According to vdW-DF2, copper gallium aluminum sulfide (Cu2GaAlS4) (I-4) has a volume of 20.7 Å3/atom.
At the DFT-PBE level, barium tantalum titanium oxide (Ba3TaTi2O9) (P4/mmm) (-1.5% axial strain in the [110] direction) shows a volume of 13.5 Å3/atom.
At the EAM (force field) level, Fe2Co3PdNi2 intermetallic (Pmm2) shows a volume of 11.8 Å3/atom.
According to DFT-r2SCAN, Al5P3As2 (Imm2) has a volume of 21.4 Å3/atom.